α-AlF3(01-12) with one added AlF3 unit, reaction Al(PMe3)2* + 3 F* → AlF3(PMe3)2(g) at the added Al atom (originally bonded to 5 F), 1.92 nm² cell; RPBE//r2SCAN+rVV10 (remark: not checked against measurements; a state may be metastable); etch product desorption energy 1.26 eV
fluorinated bixbyite In2O3(111), with 3.4 F per nm², reaction In(NMe2)2* + F* → In vacancy + InF(NMe2)2(g) at a top In atom (originally bonded to 3 O and 3 F), 1.78 nm² cell; rev-vdW-DF2//r2SCAN+rVV10 (remark: not checked against measurements; a state may be metastable); etch product desorption energy 4.56 eV
fluorinated monoclinic ZrO2(-111), with 18.0 F per nm², reaction ZrH4* → Zr vacancy + ZrH4(g) at a top Zr atom (originally bonded to already come out onto the surface, 6.4 Å from its site, and has 6 F), in a rebuilt form of the surface, 1.33 nm² cell; r2SCAN+rVV10 (remark: not checked against measurements; includes a rearrangement of the surface; the surface has many rebuilt forms, and lower ones may exist; the surface is metastable, as it has a lower form); etch product desorption energy 4.32 eV
amorphous HfOF₂ model, reaction Hf(hfac)3* + F* → Hf vacancy + HfF(hfac)3(g) at a top Hf atom (originally bonded to 6 F), 1.39 nm² cell; HSE06-D3(BJ)//r2SCAN+rVV10 (remark: not checked against measurements; a state may be metastable; crowded by its periodic images; one site of one small amorphous model); etch product desorption energy 2.17 eV
fluorine-passivated α-Al₂O₃(0001) with 15.3 fluorine atoms per nm², reaction Al(OCH3)3* → Al vacancy + Al(OCH3)3(g) at a top Al atom (originally bonded to 3 O and 3 F), 1.37 nm² cell; HSE06-D3(BJ)//r2SCAN+rVV10 (remark: not checked against measurements; a state may be metastable); etch product desorption energy 5.37 eV
ZrF₄(100) in the β phase, reaction Zr(hfac)* + 3 F* → Zr vacancy + ZrF3(hfac)(g) at a top Zr atom (originally bonded to 6 F), 1.54 nm² cell; rev-vdW-DF2//r2SCAN+rVV10 (remark: not checked against measurements); etch product desorption energy 2.99 eV
NiCl2(10-14) with one added NiCl2 unit, reaction Ni(PMe3)* + 2 Cl* → NiCl2(PMe3)(g) at the added Ni atom (originally bonded to 4 Cl), 1.44 nm² cell; rev-vdW-DF2//r2SCAN+rVV10 (remark: not checked against measurements; a structure isn't fully relaxed; another spin state is close in energy); etch product desorption energy 1.29 eV
HfF4(100), reaction HfH3* + F* → Hf vacancy + HfH3F(g) at a top Hf atom (originally bonded to 6 F), 1.52 nm² cell; r2SCAN+rVV10 (remark: not checked against measurements); etch product desorption energy 3.83 eV
fluorine-passivated β-Ga₂O₃(010) with 11.6 fluorine atoms per nm², reaction Ga(tfac)2* + F* → Ga vacancy + GaF(tfac)2(g) (tfac = trifluoroacetylacetonate) at a top Ga atom (originally bonded to 3 F and 2 O), 1.37 nm² cell; HSE06-D3(BJ)//r2SCAN+rVV10 (remark: not checked against measurements; a state may be metastable; the surface is metastable, as it has a lower form); etch product desorption energy 3.85 eV
ZnCl₂(100) (δ polymorph), reaction Zn(C2H5)* + Cl* → Zn vacancy + ZnCl(C2H5)(g) at a top Zn atom (originally bonded to 4 Cl), 1.82 nm² cell; ωB97M-V//r2SCAN+rVV10 (remark: not checked against measurements); etch product desorption energy 1.76 eV
amorphous HfF₄ model, reaction Hf(HCOO)4* → Hf vacancy + Hf(HCOO)4(g) at a top Hf atom (originally bonded to 6 F), 1.39 nm² cell; r2SCAN+rVV10 (remark: not checked against measurements; one site of one small amorphous model); etch product desorption energy 4.14 eV
LaF₃(0001), reaction LaI2* + F* → La vacancy + LaFI2(g) at a top La atom (originally bonded to 9 F), 1.33 nm² cell; r2SCAN+rVV10 (remark: not checked against measurements); etch product desorption energy 6.64 eV
LiF(100), reaction Li(OCH3)* → Li vacancy + Li(OCH3)(g) at a top Li atom (originally bonded to 5 F), 1.18 nm² cell; RPBE//r2SCAN+rVV10 (remark: not checked against measurements); etch product desorption energy 2.71 eV
surface-fluorinated wurtzite ZnO(10-10), θ(F) = 11.9 nm⁻², reaction Zn(dmae)* + F* → Zn vacancy + ZnF(dmae)(g) (dmae = 2-dimethylaminoethoxide) at a top Zn atom (originally bonded to 4 F and 1 O), 1.34 nm² cell; RPBE//r2SCAN+rVV10 (remark: not checked against measurements; the surface is metastable, as it has a lower form); etch product desorption energy 1.79 eV
chlorinated monoclinic HfO2(-111), with 9.2 Cl per nm², reaction Hf(CH3)2* + 2 Cl* → Hf vacancy + HfCl2(CH3)2(g) at a top Hf atom (originally bonded to 4 O and 3 Cl), 1.31 nm² cell; RPBE//r2SCAN+rVV10 (remark: not checked against measurements; includes the strain of a crowded layer; may include a rearrangement of the surface); etch product desorption energy -0.37 eV
SnF₄(001), reaction Sn(CH3)3* + F* → Sn vacancy + SnF(CH3)3(g) at a top Sn atom (originally bonded to 6 F), 1.65 nm² cell; HSE06-D3(BJ)//r2SCAN+rVV10 (remark: not checked against measurements; a state may be metastable); etch product desorption energy 2.38 eV
clean Cu₂O(111) slab, reaction Cu(hfac)* + H* (on O) → Cu vacancy holding 1 H + Cu(hfac)(g) at a top Cu atom (originally bonded to 1 O), 1.24 nm² cell; rev-vdW-DF2//r2SCAN+rVV10 (remark: not checked against measurements; its electronic state is in doubt); etch product desorption energy 2.55 eV
ZnF₂(110), reaction Zn(hfac)* + F* → Zn vacancy + ZnF(hfac)(g) at a top Zn atom (originally bonded to 5 F), 1.65 nm² cell; ωB97M-V//r2SCAN+rVV10 (remark: not checked against measurements); etch product desorption energy 3.90 eV
MgCl₂(10-14), reaction Mg(N2H4)* + 2 Cl* → Mg vacancy + MgCl2(N2H4)(g) at a top Mg atom (originally bonded to 5 Cl), 1.56 nm² cell; RPBE//r2SCAN+rVV10 (remark: not checked against measurements); etch product desorption energy 1.57 eV
clean NiO(100) slab, reaction Ni(acac)2* + 2 H* (on O) → Ni vacancy holding 2 H + Ni(acac)2(g) at a top Ni atom (originally bonded to 5 O), 1.38 nm² cell; rev-vdW-DF2//r2SCAN+rVV10 (remark: not checked against measurements; another spin state is close in energy; crowded by its periodic images); etch product desorption energy 1.48 eV
five-coordinate site of ScF₃(100), reaction Sc(acac)3* → Sc vacancy + Sc(acac)3(g) at a top Sc atom (originally bonded to 5 F), 1.62 nm² cell; ωB97M-V//r2SCAN+rVV10 (remark: not checked against measurements; a state may be metastable; includes a rearrangement of the surface; the vacancy's form may be peculiar to r2SCAN+rVV10); etch product desorption energy 3.05 eV
amorphous AlOF model, reaction Al(acac)3* → Al vacancy + Al(acac)3(g) at a top Al atom (originally bonded to 4 F and 2 O), in a rebuilt form of the surface, 1.39 nm² cell; ωB97M-V//r2SCAN+rVV10 (remark: not checked against measurements; a state may be metastable; crowded by its periodic images; one site of one small amorphous model); etch product desorption energy 3.32 eV
(111) surface of rhodium with one adatom, reaction Rh(HCOO)3* → Rh(HCOO)3(g) at the added Rh atom (originally bonded to 3 Rh), 1.55 nm² cell; RPBE//r2SCAN+rVV10 (remark: not checked against measurements; a state may be metastable; its electronic state is in doubt; r2SCAN+rVV10's magnetism here may be an artefact); etch product desorption energy 1.16 eV
YF₃(010), reaction YCl3* → Y vacancy + YCl3(g) at a top Y atom (originally bonded to 8 F), 1.66 nm² cell; RPBE//r2SCAN+rVV10 (remark: not checked against measurements); etch product desorption energy 2.78 eV